First-principles data

Within rev-vdW-DF2, the Ta-Rh-Co-Zn compound TaRhCoZn (I-4m2) is found to have a density of states within about 0.2 eV of the Fermi level of 0.368 states/eV per atom and a mean Fermi velocity of 5.137 10⁵ m/s. Within DFT-r2SCAN, the (10-10) surface plane of Y3NiAl3Ge2 (yttrium nickel aluminum germanide) (P-62m) (slab thickness = 6.0 Å) is found to have a density of states within about 0.2 eV of the Fermi level of 0.349 states/eV per atom. the W-Co-Ni compound W2CoNi (C2/m) was studied in DFT-r2SCAN, where its density of states within about 0.2 eV of the Fermi level equals 0.990 states/eV per atom and its mean Fermi velocity equals 3.428 10⁵ m/s. The (100) surface plane of Zr-Co-Pt compound Zr4CoPt (I422) (slab thickness = 13.0 Å) was studied in DFT (LDA), where its density of states within about 0.2 eV of the Fermi level equals 1.242 states/eV per atom. The (110) surface plane of La3RhSe2 (lanthanum rhodium selenide) (I4/mmm) (slab thickness = 12.1 Å) was studied in DFT-HSE06, where its density of states within about 0.2 eV of the Fermi level equals 0.436 states/eV per atom. Within DFT-HSE06, the (110) surface plane of Au-Zn-Ga compound AuZn2Ga (P4/mmm) (slab thickness = 7.4 Å) (remark: doubtful) is found to have a density of states within about 0.2 eV of the Fermi level of 0.241 states/eV per atom. Within DFT-r2SCAN, a slab cut parallel to the (001) plane of La2Ni3Si2 (lanthanum nickel silicide) (thickness: approx. 12 Å, indexing: ordered cell, substitution: Pt for outermost Ni) is found to have a density of states within about 0.2 eV of the Fermi level of 0.579 states/eV per atom. The (001) surface plane of Ca-Pd-Au compound Ca2Pd2Au3 (C2/m) (slab thickness = 12.8 Å) was studied in DFT (LDA), where its density of states within about 0.2 eV of the Fermi level equals 0.372 states/eV per atom.